{"formula": "In2WO7", "sg": "C2/c", "xc": "r2SCAN+rVV10", "density [g/cm³]": 6.84, "energy above competing phases [meV/atom]": 72, "cohesive energy [eV/atom]": 5.20}